DFT results

NiPd (P4/nmm, no. 129), 2 + 2 superlattice by PBEsol => direction-averaged resistivity scaling figure of merit (ρ_0λ) 6.509 10⁻¹⁶ Ω m², basal-plane ρλ 5.767 10⁻¹⁶ Ω m², c-axis resistivity–mean free path product 8.763 10⁻¹⁶ Ω m²